Simulation summary

Formula  Case  Theory  Remark  Segregation energy from the same sort of site in bulk NiAl (negative if bound) at the most stable site [eV]
silicon on the Ni sublattice at the Σ3 (112)[1-10] symmetric tilt grain boundary in NiAl with the CsCl structure  1.24 solute atoms per nm²  GGA-PBEsol  not checked against measurements  -0.58